With GGA-PBEsol, we obtain for SrPb<sub>3</sub>S<sub>4</sub> (R-3m) a calculated electronic band gap of 0.77 eV. Calculations on La<sub>2</sub>O<sub>2</sub>BrI (P4mm) with HSE yield a volume per atom of 26.5 Å³/atom. Calculations on InGaPSb (P3m1) with SCAN+rVV10 yield a volume per atom of 27.0 Å³/atom. With MACE-MPA-0 (machine-learned potential), we obtain for gadolinium scandate (Pnma) a lowest zone-center optical phonon frequency (negative if imaginary) of 77.60 1/cm. With HSE, we obtain for ordered Sn<sub>0.5</sub>Ge<sub>1.5</sub>C (P3m1) ((0001) in-plane biaxial strain of +1.6%) a calculated electronic band gap of 0.00 eV. Calculations on ZrVS<sub>4</sub> (Cm) (at the lattice parameters of ZrMoS<sub>4</sub>) with r2SCAN+D3(BJ) yield a magnetic moment of 0.18 μB/atom. Calculations on NaSbTe<sub>2</sub> (R-3m) with r²SCAN yield a unit cell dimension a of 4.403 Å, a c lattice constant of 22.72 Å, a ρ of 5.223 g/cc and an avg. NN distance r<sub>NN</sub> of 3.131 Å. In experiments on NaSbTe2 (cubic, Fm-3m), the density is 5.24 g/cm³ (X-ray density, metastable, quenched). Calculations on Ti<sub>4</sub>NbC<sub>4</sub> (I4/m) with HSE yield a formation energy per atom of -0.94 eV atom⁻¹. Calculations on c-titanium disulfide with HSE yield a lowest zone-center optical phonon frequency (negative if imaginary) of -95.09 1/cm. With r²SCAN, we obtain for LaTi<sub>2</sub>Mn<sub>3</sub> (P4/mmm) (remark: doubtful) a v<sub>t</sub> (polycrystal) of 2.430 km s⁻¹ and a Debye temperature (elastic) of 301.2 K. Calculations on B2 cobalt monosilicide ([001], [110] shear strain component = +4.5%) with LDA yield a DOS within ~0.2 eV of E<sub>F</sub> of 1.020 states/eV per atom, a mean carrier speed at the Fermi energy of 2.535 10⁵ m/s, a DOS spin polarization near E<sub>F</sub> of -23.01 %, a maximum site-projected spin moment of 0.160 Bohr magnetons, a strain energy per atom of 5.447 meV/atom and a shearing stress of 4.023 GPa. With MS2, we obtain for CdAlSbSe (R3m) ((0001) in-plane biaxial strain of -1%) a volume per atom of 28.3 Å³/atom. With PBEsol+DMFT, we obtain for CoGaS (Pmn21) a maximum dynamically screened moment of a d shell in the paramagnetic state of 0.180 Bohr magnetons, a largest instantaneous d-shell magnetic moment of 1.408 Bohr magnetons and a quasiparticle mass renormalization of 1.302. With HSE, we obtain for Cd<sub>3</sub>In<sub>2</sub>GaP<sub>3</sub>Se<sub>3</sub> (Cm) ((010) in-plane biaxial strain of +0.8%) a longest P–X distance (X = first-shell neighbor) of 2.583 Å and a lattice strain Δd/d<sub>0</sub> of the (010) planes of -0.588 %. With LDA, we obtain for Ba3Sc2ZrO9 (P-3m1) (+4.5% biaxial strain in the (11-20) plane) a DOS within ~0.4 eV of E<sub>F</sub> of 0.802 states/eV per atom. Calculations on Mg<sub>2</sub>Sc<sub>2</sub>Ni (I4/mmm) with HSE yield a stiffness matrix element C33 of 70.14 GPa, a stiffness matrix element C44 of 48.71 GPa, a ν<sub>VRH</sub> of 0.248, a longitudinal sound velocity v<sub>l</sub> (polycrystalline) of 5.809 km s⁻¹, a v<sub>t</sub> (polycrystal) of 3.364 km s⁻¹ and a Debye temperature (elastic) of 408.9 K. Calculations on VWIr<sub>2</sub> (Cmmm) with HSE yield a calculated electronic band gap of 0.00 eV. With AM05, we obtain for LaInSe2 (Pmn21) a volume per atom of 26.0 Å³/atom. With r²SCAN, we obtain for TaAg<sub>2</sub>Ga<sub>3</sub> (P4mm) (at the lattice parameters of TaAg<sub>2</sub>Al<sub>3</sub>) a calculated electronic band gap of 0.00 eV. Calculations on YFe<sub>2</sub>Al<sub>2</sub>C (P4/mmm) with AM05 yield a DOS within ~0.4 eV of E<sub>F</sub> of 0.565 states/eV per atom. Calculations on SrMg<sub>2</sub>Pb<sub>2</sub> (I4/mmm) with HSE yield a volume per atom of 30.8 Å³/atom. Calculations on In<sub>3</sub>Al<sub>3</sub>Sb<sub>5</sub>As (P3m1) with PET-OMAD-S (machine-learned potential) yield a lowest zone-center optical phonon frequency (negative if imaginary) of 24.30 1/cm, an average κ<sub>L</sub> at 300 K of 6.929 W m⁻¹ K⁻¹, a lattice thermal conductivity perpendicular to the c axis at 300 K of 8.062 W m⁻¹ K⁻¹, a lattice thermal conductivity in the c direction at 300 K of 4.662 W m⁻¹ K⁻¹ and a directionally averaged lattice thermal conductivity at 300 K without isotope scattering of 6.978 W m⁻¹ K⁻¹. With r²SCAN, we obtain for Zn<sub>3</sub>InAlSe<sub>3</sub>S<sub>3</sub> (P1) an average distance between S and its 3 nearest neighbours of 2.369 Å. Calculations on NaH2N (P-421m) with HSE06+D3 (remark: doubtful: two programs disagree under rVV10) yield a c lattice constant of 4.117 Å.